Computed values

At the r²SCAN level, cleavage along the (111) plane of InAs [F-43m] (cleaved between atomic layers 2.65 Å apart, one surface In-terminated and the other As-terminated) shows a decohesion energy without relaxation at a separation of 1.4 Å beyond the equilibrium interplanar spacing of 1.486 J/m2, a decohesion energy without relaxation at a separation of 1.9 Å beyond the equilibrium interplanar spacing of 1.837 J/m2, a decohesion energy without relaxation at a separation of 2.6 Å beyond the equilibrium interplanar spacing of 2.056 J/m2 and a decohesion energy without relaxation at a separation of 3.6 Å beyond the equilibrium interplanar spacing of 2.148 J/m2.